First-principles data

Crystal  Symmetry  Case  Method  Remark  Surface energy [J m⁻²]
CoMn3Nb2  P63/mmc  (0001) surface  r²SCAN  -  2.57
La5Ge3  P63/mcm  (10-11) surface  GGA-PBEsol  -  0.92
Cd11PdC12N24  C2/m  (33-1) surface  r²SCAN  -  0.37
BaZn  Pm-3m  (110) surface  r²SCAN  -  0.47
Cu3Ge  Pm-3m  (110) surface  r²SCAN  -  1.23
ZnCu2Pt  P4/mmm  (001) surface  r²SCAN  -  1.77
Ru3ZrC  Pm-3m  (211) surface  r²SCAN  -  2.83
Al3Co14Pr2  R-3m  (01-11) surface  r²SCAN  -  1.76
Pt6Fe5Ge  Immm  (011) surface  r²SCAN  -  1.73
Ga4Na2O7  P-31m  (10-11) surface  r2SCAN+rVV10  perhaps lowered by a distortion  1.36
Ni2CaAs2  I4/mmm  (102) surface, NSP calculation  r2SCAN+rVV10  -  1.02
AlCu  Pm-3m  (211) surface  r²SCAN  -  0.98